Simulation summary

compound  symmetry  case  theory  remark  result
β-phase Ga₂O₃(010) surface after hydroxylation, with areal densities of 5.8 nm⁻² for terminal OH and 5.8 nm⁻² for bridging OH  -  reaction O-GaMe2* + H2O2 → O-GaMe(OMe)* + H2O (oxidant's insertion; following O-H* + GaMe3 → O-GaMe2* + CH4; the grafted Ga is bonded to one O and one OH of the surface), slab model with a 1.37 nm² lateral cell  r²SCAN+rVV10  -  zero-point correction to the activation barrier (from the adsorbed state) -0.05 eV; zero-point correction to the transition-state energy (relative to the separated reactants) 0.01 eV; zero-point correction to the adsorption energy before reaction 0.06 eV; zero-point correction to the reaction energy (from the separated reactants to the separated products) 0.03 eV
amorphous SiO₂ with a surface OH density of 4.1 nm⁻²  -  band of the Si-O stretch of OH bonded to Si (mixed with the bend of OH bonded to Si; motion of the slab's own bonds; the lower in wavenumber of 2 such; one mode per cell) at the reacting site before the step O-H* + (O)2MoCl3* → (O)3MoCl2* + HCl (earlier: MoCl5 binds at O-H and loses Cl as HCl, then the grafted group loses Cl as HCl to another O-H), computational cell 1.5 nm² in area  rev-vdW-DF2  such values missed their lab check in r2SCAN+rVV10; one small patch, and a learned potential made the glass  harmonic wavenumber 850 cm-1
bare InAs(111)B-(2×2)  -  reaction HCl(g) → Cl* + H* (dissociative adsorption) at two atoms of one trimer (bare As and bare As), slab model with a 1.92 nm² lateral cell  transition-state theory on r²SCAN+rVV10  this method missed its lab check on barriers; a lower path may exist  log10 of the rate of crossing the barrier in s⁻¹ (from the gas at 1 Torr, per free site, 400 °C) -4.2; log10 of the rate of crossing the barrier in s⁻¹ (from the gas at 1 Torr, per free site, 550 °C) -2.8; log10 of the rate of crossing the barrier in s⁻¹ (from the gas at 1 Torr, per free site, 700 °C) -1.8; log10 of the rate constant of crossing the barrier in s⁻¹ (from the adsorbed state, 400 °C) 2.9; log10 of the rate constant of crossing the barrier in s⁻¹ (from the adsorbed state, 550 °C) 4.6; log10 of the rate constant of crossing the barrier in s⁻¹ (from the adsorbed state, 700 °C) 5.8
La on Hf's site near the interface of monoclinic HfO2(001) on amorphous SiO2  -  0.9 Å into the monoclinic HfO2 from interface 2, at a site bonded to 7 O  hybrid DFT (HSE06)  one site in one model; this method missed its lab check  isotropic O-17 hyperfine coupling of the atom with the most spin (charge state 0) -44.9 MHz
a-Si₃N₄ surface (4.3 NH₂ nm⁻², 4.3 NH nm⁻²)  -  band of the bend of NH bonded to Hf and Si (one mode per cell) at the reacting site after the step N-H* + Hf(NMe2)4 → N-Hf(NMe2)3* + HNMe2, computational cell 1.2 nm² in area  rev-vdW-DF2  such values missed their lab check in r2SCAN+rVV10; one small patch, and a learned potential made the glass; the product may have lower forms  harmonic wavenumber 1038 cm-1
the aqueous cleavage of the Si-O bond of Si(OH)3-OC(O)CH3 (a cluster model of deposited SiO2) by water (helped by H3PO4)  -  3 further explicit waters, etchant at 1 mol/L, associative path  LC-ωPBE-D3(BJ)/SMD//B3LYP-D4  this method missed its lab check  Gibbs energy barrier at 25 °C (largest rise from the reactants or any minimum reached first) 47.6 kJ/mol; log10 of the Eyring rate per bond in s⁻¹ (25 °C, 1 mol/L of etchant) 4.5
non-crystalline In-Zn oxide of metal composition In:Zn = 1:5  -  O atom (bonded to 4 Zn; 2.50 Å from the defect) at interstitial H (charge +1; as a hydroxyl; nearest metals Zn at 2.2 Å, Zn at 2.4 Å, Zn at 2.4 Å, Zn at 2.7 Å and In at 2.7 Å)  HSE06 on r²SCAN geometries  such values missed their lab check; a learned potential made the glass; includes a lasting rearrangement of the glass  quadrupole coupling C_Q of ¹⁷O 2.61 MHz
non-crystalline In-Ga oxide of metal composition In:Ga = 3:1  -  O atom (neighbours Ga at 1.85 Å (which has 4 O), In at 2.16 Å (5 O), In at 2.24 Å (3 O); 3.08 Å from the defect) at an O vacancy (charge 0; the missing O was bonded to 3 In; nearest metals In at 1.6 Å, In at 2.2 Å, In at 2.6 Å, In at 2.8 Å and Ga at 3.0 Å)  r²SCAN ΔSCF  not checked against measurements; a learned potential made the glass  core-level O 1s binding-energy shift (relative to its element's mean in the defect-free film) 0.19 eV
clean Si(001)-2×1, strained by +3.0% in its plane  -  neutral S atom on Si's site, 2.51 nm² cell  r²SCAN+rVV10  this method missed its lab check; a bare dimer is flat rather than buckled in some state; on this stretched face a flat dimer may be lower; the dopant has lost some of that site's bonds; the reference's carrier lies at the surface, so it depends on that one's depth  segregation energy from the ninth atomic layer to the top atomic layer (negative if favourable) -2.82 eV; segregation energy from the ninth atomic layer to the third atomic layer (under a dimer row) (negative if favourable) -1.17 eV
hydroxylated monoclinic HfO2(001), with 7.6 bridging OH per nm²  -  surface Hf atom (bonded to 6 O, and to Cl of the adsorbate; 1.1 Å below the adsorbate-free surface's top heavy atom; Hf-O 2.04 to 2.22 Å, Hf-adsorbate Cl 2.73 Å) beside intact adsorbed SiCl4, coverage 0.95 per nm²  HSE06 ΔSCF on r²SCAN+rVV10 geometries  its lab check passed, but had no case like this; its calibration, in a metal, may not carry over; less sure for a transition metal in a compound  core-level Hf 4f7/2 binding energy (from the vacuum level of the adsorbate-free surface, calibrated to one measured line) 21.91 eV
amorphous SnO2  -  reaction Sn-O + NH3 → Sn-NH2 + H-O of one molecule with one Sn-O bond, at one 2.04 Å bond picked for a low product, with the attacked Sn bonded to 6 O, and the leaving O to 2 Sn at an angle of 141° to the bond, at the transition state  r²SCAN+rVV10  a learned potential made the glass; other bonds change too  Bader charge of the attacked Sn 2.52 e; Bader charge of the leaving O -1.29 e; Bader charge of the molecule's N -1.43 e; Bader charge of the transferred H 0.63 e
argutite (GeO₂)  -  Fe at the Ge position (Fe_Ge), charge 0, spin 1, about D2h symmetry, nucleus: Fe with 6 O at 1.87 to 1.88 Å, part of the defect and with the most spin  DD-PBE0 on HSE06 geometries  -  net spin on the atom (in its Voronoi cell) 1.932 electrons
the reactant complex of the gas-phase ligand exchange Ir(Me-amd)(CO)2 + Zn(C2H5)2 → Ir(C2H5)(CO)2 + Zn(Me-amd)(C2H5)  -  singlet; Me-amd: N,N'-dimethylacetamidinate  PBE0-D3(BJ)//ωB97X-D3(BJ)  not checked against measurements  enthalpy at 298 K relative to the separated reactants -41.7 kJ/mol
otherwise clean Ge(001)-2×1 at ε∥ = −1.5%  -  reaction SiH3* → SiH2* + H* (decomposition of an adsorbed fragment; the group's H moves to a surface Ge atom that is two bonds from its site, and its Si atom bonds to a surface Ge atom that is two bonds from its site) at the two atoms of one dimer (Ge-SiH3 and Ge-H), slab model with a 2.48 nm² lateral cell  r²SCAN+rVV10  not checked against measurements; a state with two lone dangling bonds may have a lower, spin-polarized form  reaction energy 0.06 eV
interstitial O near the interface of SiO2 on the polar faces of Al0.25Ga0.75N  -  2.4 Å into the Al0.25Ga0.75N from interface 2, the N face, (000-1), of Al0.25Ga0.75N against SiO2, bonded to 2 Al + 2 Ga at charge +2, bonded to 2 Al + 1 Ga at charge -2  hybrid DFT (HSE06)  one site in one model; includes a wider rearrangement of the stack; the defect moves or rebonds away from this site; this method missed its lab check  transition level above valence band of Al0.25Ga0.75N (+2/0) 1.55 eV; transition level below conduction band of Al0.25Ga0.75N (+2/0) 2.17 eV; transition level above valence band of amorphous SiO2 (+2/0) 2.45 eV; transition level below conduction band of amorphous SiO2 (+2/0) 5.02 eV
the reaction Si3H8* → SiH3SiH2SiH2* + H* on Ni/Si-terminated NiSi(111) precovered with 1.9 dmap per nm²  -  1.54 nm² cell, dmap: 1-dimethylamino-2-propoxide  RPBE//rev-vdW-DF2  the layer has a lower arrangement that the search missed; getting through the layer probably has a higher barrier; no saddle, as the path falls straight to the products  energy of the proposed path's top relative to the gas-phase reactant 0.51 eV
Zr  P6₃/mmc, #194  B hopping between interstitial positions  DFT (r2SCAN)  this method missed its lab check on diffusivities  migration barrier for diffusion in three dimensions (without zero-point energy) 1.65 eV; migration barrier for diffusion in three dimensions (with zero-point energy) 1.62 eV
Si2N2O  Cmc21  Co on Si's site, charge -2, spin 3/2, about C1 symmetry, nucleus: Co with 1 O at 1.87 Å and 3 N at 1.95 to 1.96 Å, part of the defect and with the most spin  r²SCAN on HSE06 geometries  transition-metal guests' couplings missed their lab check; the orbital term is left out, and may be large; in a test radical the isotropic part was over 25% off the all-electron value  isotropic ⁵⁹Co hyperfine coupling a -111 MHz; axial ⁵⁹Co hyperfine coupling b (A∥ = a + 2b) 22.8 MHz
Si(100)-(2×1), with one H on each dimer atom  -  band of the bend of BH bonded to B and Si (the higher in wavenumber of 2 such; one mode per cell) at the reacting site after the step Si-H* + B2H6 → Si-B2H5* + H2, 1.2 nm² cell  rev-vdW-DF2  the product may have lower forms  harmonic wavenumber 982 cm-1
non-crystalline Ga-Zn oxide of metal composition Ga:Zn = 2:1  -  Ga atom (bonded to 6 O at 1.93 to 2.17 Å), pristine, quenched model 6  HSE06 on r²SCAN geometries  such values missed their lab check; a learned potential made the glass  quadrupole coupling C_Q of ⁷¹Ga 21.5 MHz
reaction N₂H₄* → NH₂NH* + H* on Ru(10-15) precovered with 2.2 TMM per nm²  -  1.35 nm² cell, tmm: trimethylenemethane  rev-vdW-DF2  this method missed its lab check on clean surfaces' barriers; the layer has a lower arrangement that the search missed; counts from the reactant's rearranged layer; the search may have missed a lower arrangement of the layer  energy of the transition state less that on the clean surface, both relative to the gas 0.16 eV
zinc- and zirconium-codoped wurtzite GaN, with 8.33% and 8.33% of cation sites occupied, respectively  -  (0001) film with εxx = εyy = -2% in the film plane, one Ga₄₀Zn₄Zr₄N₄₈ SQS supercell, all dipoles reversed together via the layered hexagonal structure  r²SCAN+rVV10  this method missed its lab check; real films switch at far lower fields  intrinsic coercive field from the path's steepest slope (forward) 44.3 MV/cm; intrinsic coercive field from the path's steepest slope (backward) 43.1 MV/cm
rutile TiO₂, clean (110) surface  -  ordered monolayer of the thiol C6H6S (R-SH → RS* + H*, R = phenyl, H* on a surface anion), packing density 5.23 molecules/nm², 2 per supercell  optB88-vdW on rev-vdW-DF2 geometries  this kind of calculation missed its lab check; sensitive to the slab's thickness; such changes were mostly too negative; not every molecule is bonded to the surface; protons moved, so the layer isn't quite the equation's product  change in work function on coating (the step in the vacuum level, with no band bending) -0.63 eV
CoF₂ adsorbate on the Co/Si-terminated CoSi₂(110) facet  -  -  rev-vdW-DF2  this method missed its lab check on binding energies; some starts fell apart, so it may be short-lived  harmonic free energy of adsorption at 10 Pa (200 °C) -1.37 eV; harmonic free energy of adsorption at 10 Pa (300 °C) -1.11 eV; harmonic free energy of adsorption at 10 Pa (400 °C) -0.84 eV